Calculated properties

Q: What does AM05 give for orthorhombic sodium lanthanum titanate (Amm2) (remark: doubtful)?
A: The hole effective mass (harmonic mean over directions) is 1.333 m_0.

Q: What does rev-vdW-DF2 give for trigonal Ga<sub>3</sub>InS<sub>4</sub> (P3m1)?
A: The hole effective mass (harmonic mean over directions) is 0.315 m_0.

Task: estimate the r²SCAN result for a nanosheet of MoS<sub>4</sub>W.
Answer: hole effective mass (harmonic mean over directions) 2.419 m_0

Q: What does r²SCAN give for cubic cesium iodide (Fm-3m)?
A: The hole effective mass (harmonic mean over directions) is 1.335 m_0.

Task: estimate the r²SCAN result for CsGeI3 (R3m) (+1% biaxial strain in the (11-20) plane).
Answer: hole effective mass (harmonic mean over directions) 0.223 m_0, strain energy 0.520 meV per atom and average in-plane stress (tensile positive) 0.184 GPa

Task: estimate the PBE result for cubic barium zirconate (+2.25% [001] uniaxial strain, lateral dimensions fixed) (remark: doubtful).
Answer: hole effective mass (harmonic mean over directions) 1.288 m_0

Task: estimate the LDA result for rhombohedral AuCsF<sub>2</sub> (R-3m) (remark: doubtful: the gap is so narrow that the bands may be inverted).
Answer: hole effective mass (harmonic mean over directions) 2.162 m_0

Q: What does PBE+U give for hexagonal MgO<sub>2</sub>Zn (P-6m2) (under biaxial strain of -1.5% in the (10-10) plane)?
A: The hole effective mass (harmonic mean over directions) is 1.079 m_0, the strain energy is 2.831 meV per atom and the average in-plane stress (tensile positive) is -2.566 GPa.

Q: What does PBE give for orthorhombic BST50 (Amm2) (under biaxial strain of +3% in the (001) plane) (remark: doubtful)?
A: The hole effective mass (harmonic mean over directions) is 1.179 m_0.

Q: What does PBE give for rhombohedral BiIn<sub>3</sub>O<sub>6</sub> (R3)?
A: The hole effective mass (harmonic mean over directions) is 2.324 m_0.

Task: estimate the PBEsol result for orthorhombic AgBiNb<sub>2</sub>O<sub>6</sub> (Pmm2) (remark: doubtful: the gap is so narrow that the bands may be inverted).
Answer: hole effective mass (harmonic mean over directions) 0.747 m_0

Q: What does PBE give for tetragonal BrClCsISn (P4/mmm)?
A: The hole effective mass (harmonic mean over directions) is 0.058 m_0.

Q: What does PBE give for a sheet of P2Se3 (+2% uniaxial strain in its plane, at right angles to a shortest lattice vector, other dimensions held) (remark: doubtful: it relaxed to a cell whose proportions differ from the given one's by over 8%)?
A: The hole effective mass (harmonic mean over directions) is 4.283 m_0, the strain energy is 2.218 meV per atom and the 2D uniaxial stress σ (positive in tension) is 0.646 N/m.

Q: What does vdW-DF-cx give for monoclinic CdMg<sub>2</sub>O<sub>6</sub>Zn<sub>3</sub> (Cm) (uniaxial strain ∥ [001]: -2.25%)?
A: The hole effective mass (harmonic mean over directions) is 0.753 m_0, the strain energy is 1.873 meV per atom and the applied uniaxial stress (σ > 0 for tension) is -2.048 GPa.

Q: What does r²SCAN give for K2NiF4-type dicalcium silicate (I4/mmm) (under biaxial strain of +2% in the (110) plane) (remark: doubtful)?
A: The hole effective mass (harmonic mean over directions) is 1.091 m_0.

Q: What does LDA give for tetragonal GeN<sub>8</sub>Si<sub>5</sub> (I-4) (remark: doubtful)?
A: The hole effective mass (harmonic mean over directions) is 1.380 m_0.